Computed values

[a hydrogen-like model (on r2SCAN's band mass)] SnHgCuAgTe4 [I-4], interstitial I (I_i) (remark: a hydrogen-like estimate): donor level below the CBM = 0.01 eV, energy separation between the deepest defect level and the nearest band edge = 0.01 eV
[r2SCAN, against HSE06's band edges] Al7BN8 [Cm], interstitial Fe: donor level below the CBM = 2.12 eV, acceptor ionization energy = 4.39 eV, energy separation between the deepest defect level and the nearest band edge = 2.12 eV
[r2SCAN+rVV10, against HSE06's band edges] ordered Sn0.5Ge0.5Te [Pm], interstitial Ag (Ag_i): donor level below the CBM = 0.08 eV, acceptor ionization energy = 0.17 eV, energy separation between the deepest defect level and the nearest band edge = 0.08 eV
[r2SCAN, against HSE06's band edges] rutile TiO2 [P4_2/mnm], interstitial Ni (Ni_i): donor level below the CBM = 0.31 eV, energy separation between the deepest defect level and the nearest band edge = 1.59 eV
[r2SCAN, against HSE06's band edges] Ga2MgGeN4 [I-42m], interstitial O (O_i): donor level below the CBM = 2.15 eV, acceptor ionization energy = 2.69 eV, energy separation between the deepest defect level and the nearest band edge = 1.28 eV
[a hydrogen-like model (on r2SCAN+rVV10's band mass)] ordered MgSe0.75S0.25 [R3m], interstitial Al (Al_i) (remark: a hydrogen-like estimate): donor level below the CBM = 0.07 eV
[r2SCAN+rVV10, against HSE06's band edges] InAsS3 [Cmc21], interstitial Na: donor level below the CBM = 0.20 eV, acceptor ionization energy = 1.30 eV, energy separation between the deepest defect level and the nearest band edge = 0.20 eV
[r2SCAN, against HSE06's band edges] cubic Ti3Zn2O8, Li on the Zn site (Li_Zn): donor level below the CBM = 3.51 eV, acceptor ionization energy = 0.90 eV, energy separation between the deepest defect level and the nearest band edge = 0.90 eV, photon energy ħω_max at the maximum of the defect emission band = 2.53 eV, classical barrier for nonradiative carrier capture = 1.28 eV
[r2SCAN+rVV10, against HSE06's band edges] realgar (As4S4), Ge on the As site (Ge_As): donor level below the CBM = 2.11 eV, acceptor ionization energy = 0.89 eV, energy separation between the deepest defect level and the nearest band edge = 0.89 eV, photon energy ħω_max at the maximum of the defect emission band = 1.18 eV, classical barrier for nonradiative carrier capture = 1.85 eV
[r2SCAN, against HSE06's band edges] orthorhombic perovskite ZrPbO3 [Pbam], interstitial Li (Li_i): donor level below the CBM = 0.17 eV, acceptor ionization energy = 3.68 eV, energy separation between the deepest defect level and the nearest band edge = 0.17 eV
[r2SCAN, against HSE06's band edges] BiLuO4 [P4/nbm], interstitial Cl (Cl_i): donor level below the CBM = 0.05 eV, acceptor ionization energy = 1.97 eV, energy separation between the deepest defect level and the nearest band edge = 0.97 eV
[r2SCAN, against HSE06's band edges] CdBeGe2As4 [I-4], interstitial Cl (Cl_i): donor level below the CBM = 0.48 eV, energy separation between the deepest defect level and the nearest band edge = 0.48 eV
[r2SCAN+rVV10, against HSE06's band edges] rhombohedral C60 polymer (C), substitutional vanadium impurity: donor level below the CBM = 1.25 eV, energy separation between the deepest defect level and the nearest band edge = 0.06 eV
[r2SCAN, against HSE06's band edges] monoclinic ZrO2 [P21/c], V on Zr's site: donor level below the CBM = 3.08 eV, acceptor ionization energy = 2.75 eV, energy separation between the deepest defect level and the nearest band edge = 2.45 eV, photon energy ħω_max at the maximum of the defect emission band = 1.91 eV, classical barrier for nonradiative carrier capture = 1.07 eV
[r2SCAN, against HSE06's band edges] PaLi3S4 [P2/c], W on the Pa site (W_Pa): donor level below the CBM = 1.16 eV, acceptor ionization energy = 2.01 eV, energy separation between the deepest defect level and the nearest band edge = 1.16 eV, photon energy ħω_max at the maximum of the defect emission band = 1.09 eV, classical barrier for nonradiative carrier capture = 0.56 eV
[r2SCAN, against HSE06's band edges] Cs3As5O9 [P31m], Ge on As's site: donor level below the CBM = 2.08 eV, energy separation between the deepest defect level and the nearest band edge = 2.08 eV, dopant acceptor ionisation energy from the valence-band edge = 2.37 eV
[r2SCAN+rVV10, against HSE06's band edges] WSn3O6 [C2/c], interstitial Br (Br_i): donor level below the CBM = 1.20 eV, acceptor ionization energy = 1.45 eV, energy separation between the deepest defect level and the nearest band edge = 1.20 eV
[a hydrogen-like model (on r2SCAN's band mass)] NbSnO4 [Cm], Bi on the Sn site (Bi_Sn) (remark: a hydrogen-like estimate): donor level below the CBM = 0.01 eV, energy separation between the deepest defect level and the nearest band edge = 0.01 eV
[r2SCAN, against HSE06's band edges] m-HfO2, interstitial Ni (Ni_i): donor level below the CBM = 1.73 eV, energy separation between the deepest defect level and the nearest band edge = 2.70 eV
[r2SCAN, against HSE06's band edges] Hf3GeO8 [I-42m], interstitial Mg (Mg_i): donor level below the CBM = 1.57 eV, energy separation between the deepest defect level and the nearest band edge = 1.57 eV
[r2SCAN+rVV10, against HSE06's band edges] SnIn5Sb3Te [P1], interstitial F (F_i): donor level below the CBM = 0.11 eV, acceptor ionization energy = 0.20 eV, energy separation between the deepest defect level and the nearest band edge = 0.11 eV
[r2SCAN, against HSE06's band edges] alpha-W2ZrO8, interstitial Si (Si_i): donor level below the CBM = 0.80 eV, acceptor ionization energy = 4.54 eV, energy separation between the deepest defect level and the nearest band edge = 2.18 eV
[r2SCAN, against HSE06's band edges] BaSr3O4 [Pm-3m], C on O's site: donor level below the CBM = 2.24 eV, acceptor ionization energy = 2.46 eV, energy separation between the deepest defect level and the nearest band edge = 1.69 eV
[r2SCAN, against HSE06's band edges] Bi3Ga5O12 [Ia-3d], interstitial Na: donor level below the CBM = 0.97 eV, acceptor ionization energy = 3.45 eV, energy separation between the deepest defect level and the nearest band edge = 0.97 eV
[r2SCAN+rVV10, against HSE06's band edges] CdAg2SiSe3S [Cm], Co on the Si site (Co_Si): donor level below the CBM = 1.48 eV, acceptor ionization energy = 0.55 eV, energy separation between the deepest defect level and the nearest band edge = 0.55 eV
[a hydrogen-like model (on r2SCAN+rVV10's band mass)] chalcopyrite SnCdSb2, interstitial Ag (Ag_i) (remark: a hydrogen-like estimate): donor level below the CBM = 0.00 eV, energy separation between the deepest defect level and the nearest band edge = 0.00 eV
[r2SCAN, against HSE06's band edges] AlTaO4 [C2/m], interstitial Fe: donor level below the CBM = 0.95 eV, energy separation between the deepest defect level and the nearest band edge = 2.11 eV
[r2SCAN+rVV10, against HSE06's band edges] AgC2N3 [P3121], interstitial O: donor level below the CBM = 3.79 eV, acceptor ionization energy = 1.77 eV, energy separation between the deepest defect level and the nearest band edge = 1.77 eV
[r2SCAN, against HSE06's band edges] Al2MgGeN4 [I-42m], interstitial C (C_i): donor level below the CBM = 1.78 eV, acceptor ionization energy = 3.73 eV, energy separation between the deepest defect level and the nearest band edge = 1.78 eV
[r2SCAN, against HSE06's band edges] orthorhombic GeS2, interstitial Br (Br_i) (remark: relaxed again to a c axis 8% longer than its try's): donor level below the CBM = 1.90 eV, acceptor ionization energy = 1.70 eV, energy separation between the deepest defect level and the nearest band edge = 1.70 eV
[a hydrogen-like model (on r2SCAN+rVV10's band mass)] MgHg2S3 [Imm2], interstitial Na (remark: a hydrogen-like estimate): donor level below the CBM = 0.01 eV, energy separation between the deepest defect level and the nearest band edge = 0.01 eV
[r2SCAN, against HSE06's band edges] Al4SnO7 [Pmn21], interstitial H: donor level below the CBM = 1.35 eV, energy separation between the deepest defect level and the nearest band edge = 1.35 eV, acceptor ionization energy = 3.32 eV, ΔE_form(H_i, q = +1, E_F = E_VBM) for a H2 gas reservoir = -1.38 eV